LiAlS2 (lithium aluminum disulfide) in Pna2_1, #33, (010) surface by r²SCAN+rVV10 => surface energy per unit area 0.76 J/m^2
calcite-type GaBO3 in R-3c, (10-14) surface by r2SCAN => surface energy per unit area 0.87 J/m^2
Hf5AgSn3(11-22) surface in P6_3/mcm, #193 by r²SCAN+rVV10 => surface energy per unit area 1.77 J/m^2
BaMn2Fe4O11(11-20) surface in P6_3/mmc, #194 by r²SCAN+U => surface energy per unit area 1.45 J/m^2
6H-perovskite Ba3InRu2O9(0001) surface by r2SCAN => surface energy per unit area 0.97 J/m^2
C14 FeBe2(10-12) surface by r2SCAN => surface energy per unit area 3.04 J/m^2
WOs3(0001) surface in P6_3/mmc, #194 by r2SCAN => surface energy per unit area 2.90 J/m^2
Bi4As3Se(110) surface in Pm, #6 by r²SCAN+rVV10 => surface energy per unit area 0.44 J/m^2
antiperovskite Ba3SnO in Pm-3m, (210) surface by r²SCAN+rVV10 => surface energy per unit area 0.78 J/m^2
Tl2Hg5Te8(001) surface in I-4m2, #119 by r²SCAN+rVV10 => surface energy per unit area 0.31 J/m^2
Ti4VSi3 in I4/mcm, (101) surface by r2SCAN => surface energy per unit area 2.31 J/m^2
Sc3S2(01-15) surface in R-3m, #166 by r²SCAN+rVV10 => surface energy per unit area 0.89 J/m^2
RbVN2 in I-42d, (112) surface by r2SCAN => surface energy per unit area 1.37 J/m^2
Cu2Ga2Se3S(101) surface in C2, #5 by r2SCAN => surface energy per unit area 0.50 J/m^2
Zr5PdSb3(11-20) surface in P6_3/mcm, #193 by r2SCAN => surface energy per unit area 1.46 J/m^2
Y12Ni6Tl(111) surface in Im-3, #204 by r2SCAN => surface energy per unit area 1.15 J/m^2
Sc3SbTe2(01-15) surface in R-3m, #166 by r²SCAN+rVV10 => surface energy per unit area 0.89 J/m^2
zeta-MnZn13(010) surface by r2SCAN (remark: perhaps lowered by a distortion) => surface energy per unit area 0.97 J/m^2
Ba7Sr(O2)8(110) surface in I-42m, #121 by r2SCAN => surface energy per unit area 0.50 J/m^2
GdPdPb in P-62m, (10-11) surface by r2SCAN => surface energy per unit area 1.02 J/m^2
Ba2CuIrO6(123) surface in I4/m, #87 by r2SCAN (remark: may be polar) => surface energy per unit area 0.89 J/m^2
W11Al4(210) surface in P4_2/mnm, #136 by r2SCAN => surface energy per unit area 2.97 J/m^2
Ti3C2P(10-10) surface in P6_3/mmc, #194 by r2SCAN => surface energy per unit area 1.92 J/m^2
Zn2GeS4(103) surface in I-4, #82 by r2SCAN (remark: may be polar) => surface energy per unit area 0.64 J/m^2